First-principles data

Crystal, Space group, Functional, Result
NaLi2CeBi2, P-3m1, r2SCAN+rVV10, density of states effective mass for electrons 2.8 m₀; effective density of states in the conduction band at 300 K 1.2e+20 cm^-3; energy distance to the next-lowest conduction band with the same spin orientation 0.01 eV; mh* 0.52 m₀; mdh* 1.2 m₀; effective valence band density of states (300 K) 3.4e+19 cm^-3
monoclinic ZrAg3F7, Cm, r2SCAN, density of states effective mass for electrons 0.71 m₀; effective density of states in the conduction band at 300 K 1.5e+19 cm^-3; energy separation between the two lowest conduction bands 2.68 eV; mh* 12 m₀; mdh* 22 m₀; effective valence band density of states (300 K) 2.6e+21 cm^-3
orthorhombic HfZnSr2S5, Cmc21, r2SCAN, density of states effective mass for electrons 0.90 m₀; effective density of states in the conduction band at 300 K 2.1e+19 cm^-3; energy separation between the two lowest conduction bands 0.27 eV; mh* 1.0 m₀; mdh* 1.2 m₀; effective valence band density of states (300 K) 3.1e+19 cm^-3
NaYGeCl6, P-31c, r2SCAN+rVV10, density of states effective mass for electrons 15 m₀; effective density of states in the conduction band at 300 K 1.5e+21 cm^-3; energy separation between the two lowest conduction bands 0.00 eV; mh* 11 m₀; mdh* 19 m₀; effective valence band density of states (300 K) 2e+21 cm^-3
orthorhombic C6H7BrO3, P212121, r2SCAN+rVV10, density of states effective mass for electrons 2.9 m₀; effective density of states in the conduction band at 300 K 1.2e+20 cm^-3; energy separation between the two lowest conduction bands 0.00 eV; mh* 7.3 m₀; mdh* 5.6 m₀; effective valence band density of states (300 K) 3.3e+20 cm^-3
monoclinic SiO2, Cc, r2SCAN, density of states effective mass for electrons 0.56 m₀; effective density of states in the conduction band at 300 K 1e+19 cm^-3; energy separation between the two lowest conduction bands 2.19 eV; mh* 3.3 m₀; mdh* 5.8 m₀; effective valence band density of states (300 K) 3.5e+20 cm^-3
C24H26Br2Si2, P-1, r2SCAN+rVV10, density of states effective mass for electrons 12 m₀; effective density of states in the conduction band at 300 K 1.1e+21 cm^-3; energy separation between the two lowest conduction bands 1.29 eV; mh* 4.6 m₀; mdh* 4.7 m₀; effective valence band density of states (300 K) 2.5e+20 cm^-3
cubic Be3Cd4Si3O12Se, P-43n, r2SCAN, density of states effective mass for electrons 0.42 m₀; effective density of states in the conduction band at 300 K 6.7e+18 cm^-3; energy separation between the two lowest conduction bands 1.70 eV; mh* 8.4 m₀; mdh* 22 m₀; effective valence band density of states (300 K) 2.5e+21 cm^-3